Formula, Space group, Method, Formation enthalpy [eV/atom]
Lu2Sc2As3P, I4/mmm, PET-MAD-S 1.6 (machine-learned potential), -1.67